## 2H-AlN, nitrogen–scandium complex (Nᵢ–Sc_Al), in the q = -3 charge state
r²SCAN results
Bader charge of one N atom 1.1 Å from the defect center: -2.30 e
Bader charge of one N atom 1.9 Å from the defect center: -2.22 e
Bader charge of one N atom 2.0 Å from the defect center: -2.23 e
2-atom average of the Al net atomic charge (Bader) at 2.2 Å from the defect center: 2.41 e
2-atom average of the Al net atomic charge (Bader) at 2.3 Å from the defect center: 2.41 e
Bader charge of one N atom 2.6 Å from the defect center: -2.39 e

## hydroxylated β-Ga₂O₃(010) with 5.8 terminal and 5.8 bridging OH per nm², etch step *Ga + *OH + HCl(g) + H2O(g) → *Ga-Cl + H2O(g) + H2O(g) (HCl turning OH into H2O, with H2O as the proton's relay), 1.37 nm² surface cell
r2SCAN+rVV10 results
new Ga-Cl bond length in the product: 2.31 angstrom

## a-InGaZnO (In:Ga:Zn = 2:3:1), In atom (bonded to 7 O; 2.60 Å from the defect) at interstitial H (charge -1; as a hydroxyl; nearest metals Zn at 2.2 Å, In at 2.4 Å, In at 2.6 Å, In at 2.8 Å and Ga at 3.3 Å)
LAK on r2SCAN geometries results
remark: such values missed their lab check, which had only other elements; a learned potential made the glass; metals trap two of the electrons, and in HSE06 such forms are almost never as stable as charge +1
¹¹⁵In quadrupolar coupling constant C_Q: 191 MHz

## the gas-phase ligand exchange GeH3CH3 + Al(CH3)3 → GeH2(CH3)2 + AlH(CH3)2
transition-state theory with Eckart tunneling on ωB97M-V//ωB97X-D3(BJ) results
remark: not checked against measurements
log₁₀ of the rate coefficient in cm³ molecule⁻¹ s⁻¹ at 100 °C in the high-pressure limit: -29.9
log₁₀ of the rate coefficient in cm³ molecule⁻¹ s⁻¹ at 200 °C in the high-pressure limit: -26.6
log₁₀ of the rate coefficient in cm³ molecule⁻¹ s⁻¹ at 300 °C in the high-pressure limit: -24.5
log₁₀ of the rate coefficient in cm³ molecule⁻¹ s⁻¹ at 400 °C in the high-pressure limit: -22.9

## adsorbed Co monomer on a pseudomorphic Cu double layer on Ru(0001)
transition-state theory on PBEsol with r2SCAN+rVV10's prefactor results
remark: not checked against measurements; the added element's arrangement is assumed
adatom hop rate per path along the easy diffusion direction at 25 °C: 2.5e+10 s⁻¹
adatom hop rate per path along the easy diffusion direction at 100 °C: 7.1e+10 s⁻¹

## single Pb atom on suspended h-BN monolayer with a tetravacancy centred on one N whose 6 edge atoms are substituted by O
rev-vdW-DF2 on r2SCAN+rVV10 geometries results
remark: not checked against measurements; assumes that the spin changes freely
out-of-plane migration barrier through the layer from the landing site: 1.07 eV

## Si(100)-(2×1):H with one H bonded to each Si of every dimer, band of the antisymmetric deformation of CH3 bonded to C (mixed with the C-O stretch of O bonded to C and Ir; 9 modes per cell) at the reacting site after the step Si-H* + Ir(acac)3 → Si-Ir(acac)2* + Hacac, cell area 1.2 nm²
r2SCAN+rVV10 results
remark: not checked against measurements; the product may have lower forms
integrated IR absorption intensity per cell, polarised along the surface normal: 33 km/mol

## amorphous indium tin oxide (In:Sn = 1:1 in atomic ratio) with interstitial hydrogen
HSE06 results
remark: a learned potential made the glass; not checked against measurements; some of its traps are shallow in r2SCAN, and may ionise in a larger cell
std. dev. across sites of the relative energy of OH with two neighboring trapped electrons vs. the hydride (charge -1): 0.56 eV

## a-InGaZnO (In:Ga:Zn = 3:1:1), O atom (bonded to 2 In and 1 Ga; 2.76 Å from the defect) at interstitial H (charge -1; as H on metal; nearest metals Zn at 1.7 Å, In at 1.8 Å, Zn at 2.8 Å, Ga at 3.1 Å and In at 3.2 Å)
LAK on r2SCAN geometries results
remark: such values missed their lab check; a learned potential made the glass; usually not the lowest form at this charge
¹⁷O QCC (C_Q): 5.32 MHz

## atomic I adsorbed on Ni/Si-terminated NiSi(111) precovered with 1.9 dmap per nm², 1.54 nm² cell, dmap: 1-dimethylamino-2-propoxide
r2SCAN+rVV10//rev-vdW-DF2 results
remark: the same calculation in rev-vdW-DF2 missed its lab check on clean surfaces; the layer has a lower arrangement that the search missed
Ead (negative = bound): -3.03 eV

## hydroxylated monoclinic HfO2(-111), with 2.3 terminal OH and 2.3 bridging OH per nm², band of the C-C stretch of CH3 bonded to C (mixed with the rock of CH3 bonded to C; skeletal bend at S bonded to C and two Hf; the higher in wavenumber of 2 such; one mode per cell) at the reacting site after the step OH* + EtSH → SEt* + H2O, 1.3 nm² cell
r2SCAN+rVV10 results
remark: not checked against measurements; the product may have lower forms
integrated IR absorption intensity per cell, polarised along the surface normal: 0.6 km/mol

## (0001) surface of β-Si₃N₄ bearing 6.0 NH₂ and 6.0 NH per nm², with 4.0 NH₂ per nm² replaced by F, one impact of a neutral 50 eV Ar atom, incident along the normal, aimed at a point 0.1 Å from the highest Si atom, on a line that passes 0.54 Å from H 0.8 Å above the top and 0.95 Å from N at the top, slab at 0 K
r2SCAN molecular dynamics results
remark: not checked against measurements; one trajectory, not a mean
deflection angle of the reflected Ar from its incoming direction: 149 deg

## the gas-phase silylation Co(Me-amd)2 + Si2H6 → Co(Me-amd)(SiH3) + SiH3N(C(CH3)(NCH3))(CH3), Me-amd: N,N'-dimethylacetamidinate
ωB97X-D3(BJ) results
interatomic distance R(Co-Si) of the newly created bond in the first product: 2.41 angstrom
MBO(Co–Si) for the new bond in the first product: 0.93
Co Hirshfeld charge (first product): 0.36 e
r_Si–N (new bond in product 2): 1.76 angstrom
Si–N Mayer bond order in the second product (new bond): 1.14
q_Hirshfeld(Si) in product 2: 0.32 e

## m-O₂Zr, nitrogen–lanthanum complex (N_O–La_Zr), charge -1, spin 1/2, on the O site with 4 Zr at a mean 2.21 Å, about C1 symmetry, nucleus: O with 3 Zr at 2.05 to 2.17 Å, 2.85 Å from the atom with the most spin
HSE06 results
remark: this charge is never the stable one
¹⁷O Fermi contact term: -6.95 MHz
¹⁷O dipolar hyperfine coupling T (A∥ = a_iso + 2T): -4.75 MHz
¹⁷O quadrupole coupling constant: -0.62 MHz
EFG asymmetry parameter η: 0.28
spin density integrated over the atom's Voronoi cell: 0.028 electrons
site-projected net spin of s character (PAW sphere): 0.001 electrons

## bare W(110), one impact of a neutral 25 eV Ne atom, incident along the normal, on a line that passes 0.87 Å from W at the top and 0.84 Å from W 2.1 Å below the top, slab at 0 K, depths below the host's highest atom, negative above it
r2SCAN molecular dynamics results
remark: one trajectory, not a mean
projectile–nearest-atom separation at 0.8 fs: 3.82 angstrom
projectile–nearest-atom separation at 5 fs: 3.19 angstrom
projectile–nearest-atom separation at 9.3 fs: 2.57 angstrom
projectile–nearest-atom separation at 13.5 fs: 1.97 angstrom
projectile–nearest-atom separation at 18.3 fs: 1.46 angstrom
projectile–nearest-atom separation at 20.5 fs: 1.41 angstrom

## O vacancy with 2 N in place of 2 O beside it near the interface of amorphous Al2O3 on β-Ga2O3(-201), 1.1 Å into β-Ga₂O₃ from interface 1
HSE06 results
remark: one site in one model; the defect moves or rebonds away from this site; a broken-symmetry spin state
total spin magnetisation in charge state +2: 0.00 μB
peak single-atom spin from Hirshfeld population analysis, on N, in the +2 charge state: 0.77 μB

## [Cu(C₃H₄N₂)₃(H₂O)₂]²⁺/[Cu(C₃H₄N₂)₃]⁺ + 2 H₂O couple in water, ligand, in any protonation state: imidazole
PBE0-D3(BJ)/SMD//B3LYP-D4 with no outer waters and a literature proton hydration energy results
remark: the same calculation in ωB97M-V/SMD missed its lab check; the method's mean absolute error on like measurements is 0.38 V
standard-state reduction potential referenced to SHE: 0.33 V

## gas-phase dissociative electron attachment e⁻ + S(OtBu)2 → S(OtBu)⁻ + OtBu
r2SCAN-D4//ωB97X-D3(BJ) results
remark: not checked against measurements
thermodynamic energy threshold E_thr at 0 K: 1.09 eV

## HfSiO4 (space group I41/amd), Al on Si's site next to interstitial H, in its lowest form at each charge
HSE06 results
remark: not checked against measurements
ΔV_rel (q = +1, EF = EV): 6.2 Å^3
defect relaxation volume in charge state +1 at EF = E_CBM: 10.1 Å^3

## rutile SnO2 (space group P42/mnm), Al on Sn's site, net spin 2 μB at charge +1 and 1 μB at charge 0
HSE06 results
remark: the carrier moves to other atoms on the way, and a lower barrier may exist; from an extrapolated curve; such barriers missed their lab check, and real ones can be far lower
nonradiative electron capture barrier in the Marcus approximation, charge state +1 before capture: 0.50 eV

## Zn in place of one Si atom 5.1 Å below the Si-terminated C49-TiSi2(021) surface, axes a < c < b
RPBE on rescaled rev-vdW-DF2 geometries results
remark: the same calculation in rev-vdW-DF2 missed its lab check on pure metals; the real surface would probably be partly covered by its own adatoms
Zn_Si defect formation energy with chemical potentials from solid Zn and solid Si: 0.54 eV

## alpha-quartz SiO2 (space group P3221), Sn on Si's site next to Zr on Si's site, charge +1, spin 1/2, about C1 symmetry, nucleus: O with 1 Si at 1.61 Å and 1 Zr at 1.89 Å, 2.55 Å from the atom with the most spin
PBEsol on HSE06 geometries results
¹⁷O Fermi contact term: -3.94 MHz
¹⁷O dipolar hyperfine coupling T (A∥ = a_iso + 2T): -10.5 MHz
¹⁷O quadrupole coupling constant: -2.28 MHz
spin density integrated over the atom's Voronoi cell: 0.064 electrons

## polar orthorhombic (Pca21) HfO2 with La on 3.12% of the cation sites, Y on 3.12% of the cation sites and compensating vacancies on 1.56% of the O sites, stress-free, one quasi-random Hf30LaYO63 cell
PBEsol results
remark: not checked against measurements
lattice parameter a: 5.247 angstrom
b-axis length: 5.034 angstrom
c: 5.075 angstrom

## reaction ScCp2Cl* → ScCpCl* + (Cp)* on Al/Sc-terminated Al3Sc(111) precovered with 5.4 C2H5 per nm², surface cell area 2.03 nm²
harmonic transition-state theory on rev-vdW-DF2 results
remark: this method missed its lab check on clean surfaces' barriers; the layer rearranges into a higher form than its reference, and a lower one may exist; may be too fast, as any rise to the separated fragments isn't counted; DFT didn't follow the whole path
log10 of the forward rate constant in s⁻¹ at 200 °C: -16.6
log10 of the forward rate constant in s⁻¹ at 300 °C: -11.4
log10 of the forward rate constant in s⁻¹ at 400 °C: -7.8
log10 of the unblocked reaction probability per gas-surface encounter at 300 °C (no blocking by the layer): -23.6

## aqueous conversion of [Ti(C10H14N2O8)(H2O)2]²⁺ (dodecahedral, singlet, ligand bound by 2 amine N and 4 carboxyl O, protonated at carboxyl O ×2) to [TiO(C10H16N2O8)]²⁺ (capped trigonal prismatic, singlet, ligand bound by 2 amine N and 4 carboxyl O, protonated at carboxyl O ×4), balanced by liquid water; ligand, in any protonation state: ethylenediaminetetraacetate
r2SCAN-D4/SMD//B3LYP-D4 with no outer waters results
remark: not checked against measurements
change in standard Gibbs free energy at 25 °C: 27.9 kJ/mol

## Ti-site V in amorphous TiB₂, unweighted average over sites
r²SCAN results
remark: not checked against measurements; a learned potential made the glass
substitutional formation energy referenced to bulk V and bulk Ti: 0.54 eV

## HfF4(100), reaction Hf* + 4 F* + N2H4(g) → Hf vacancy + HfF4(N2H4)(g) at a top Hf atom (originally bonded to 6 F), 1.52 nm² cell
HSE06-D3(BJ)//r2SCAN+rVV10 results
remark: not checked against measurements
ΔE_overall per atom removed: 2.19 eV

## GaInO₄Zn (space group P2/m), vacancy–magnesium complex (v_In–Mg_Zn), ordered-cation cell, In site, coordination number 6 (O), d_avg = 2.19 Å, M = 1 μB (q = 0), M = 2 μB (q = -1), metastable at q = 0
DD-r2SCAN results
remark: the same atoms are lower as another defect; may be a broken-symmetry spin state; the pair isn't bound at some charges
mass-weighted lattice relaxation ΔQ between the 0 and -1 charge states: 3.27 amu^½ Å
largest atomic displacement between the 0 and -1 charge states: 0.25 angstrom

## Mo atom dissolved interstitially in amorphous SrTiO₃, lowest-energy site per supercell, averaged over supercells
PBEsol on r2SCAN geometries results
remark: not checked against measurements; a learned potential made the glass; this method may prefer other sites
(6+/5+) defect level above the top of the valence band: 1.07 eV
(5+/4+) defect level above the top of the valence band: 1.56 eV
(4+/3+) defect level above the top of the valence band: 2.06 eV
(3+/+) defect level above the top of the valence band: 2.34 eV

## the gas-phase protolysis WO(NH2)3F + NH3 → WO(NH2)4 + HF
PBE0-D3(BJ)//ωB97X-D3(BJ) results
remark: the same calculation in ωB97M-V missed its lab check on activation energies; the saddle lies below the separated products
Δ‡H at 298 K (singlet PES, referenced to separated reactants): 62.8 kJ/mol

## a C vacancy near the interface of SiO2 on the polar faces of 4H-SiC (model 3), 5.8 Å into the 4H-SiC from interface 2, the C face, (000-1), of 4H-SiC against SiO2, at a site bonded to 4 Si
r²SCAN results
remark: one site in one model; a metastable level in HSE06; the same calculation in HSE06 missed its lab check
defect level (0/-1) above EV of 4H-SiC: 2.32 eV
defect level (-1/-2) above EV of 4H-SiC: 2.34 eV

## aqueous cleavage of the Si-N bond of Si(SiH3)2(NH2)-NHSiH3 (a cluster model of silicon-rich nitride) by HF with H3O⁺, 3 more waters included explicitly, 1 mol dm⁻³ etchant with its components already associated, proceeds associatively
PBE0-D3(BJ)/SMD//B3LYP-D4 results
remark: this method missed its lab check; probably overstates the barrier, as another protonated group would leave first; rough, as its top isn't a saddle; ωB97M-V's Si-N barriers are far below those from measured etch rates
activation free energy at 25 °C (largest rise from the reactants or any earlier minimum): 23.4 kJ/mol
log10 of the Eyring rate constant per bond (s⁻¹) at 25 °C and 1 M preassociated etchant: 8.7